PET-OMat-S (machine-learned potential) gives a two-dimensional structure of Mo1 S2 (+3.6% biaxial strain in its plane) a strain energy of 35.19 meV per atom and a mean normal membrane stress (tension positive) of 5.083 N/m.

DFT (PBE) predicts that Ag6 In1 Sn1 [P4/mmm] (+1.5% biaxial strain in the (001) plane) has an out-of-plane strain ε$_⊥$ for the (001) orientation of -2.525 %.

revPBE predicts that a two-dimensional structure of Ga2 Se1 Te1 (remark: doubtful) has a valence band maximum below the vacuum level of 5.56 eV.

PBE+D3(BJ) gives high quartz (SiO$_2$) a calculated band gap of 5.63 eV. When SiO2 (phase not stated) is measured, the band gap is 9.0 eV (300 K).